Task: estimate the evGW@r²SCAN result for Sr$_2$IrH$_5$ (No. 107) (uniaxial [001] strain of +1.2%).
Answer: calculated min. direct gap 1.869 eV

Q: What does rVV10 give for ZnPSe2S (P-1)?
A: The calculated min. direct gap is 1.351 eV.

Q: What does r²SCANh give for In$_3$Ga$_5$P$_2$As$_6$ (No. 160) (+3.6% shear deformation between [1$\bar{1}$00] and [0001])?
A: The calculated min. direct gap is 0.793 eV, the ΔE vs. the undeformed cell is 3.401 meV/atom and the shear component of the stress tensor is 1.247 GPa.

Q: What does HSE06 give for Cd2Zn3S2Se3 (R3m)?
A: The calculated min. direct gap is 1.754 eV.

Task: estimate the HSE06 result for Ba2SSe (R-3m) (on the lattice of Pb2SSe).
Answer: calculated min. direct gap 2.322 eV

Q: What does HSE06 give for Cu$_2$ZnSnS$_3$Se (No. 1) (uniaxial [010] strain of -1%)?
A: The calculated min. direct gap is 1.203 eV.

Task: estimate the HSE06 result for Bi2O2Se (I4/mmm) (+3% biaxial strain in the (110) plane, other dimensions held).
Answer: calculated min. direct gap 1.778 eV, ΔE vs. the undeformed cell 18.38 meV/atom and mean in-plane stress σ$_∥$ (positive = tensile) 5.184 GPa

Task: estimate the HSE06 result for Pb$_2$SeBr$_2$ (No. 166).
Answer: calculated min. direct gap 2.083 eV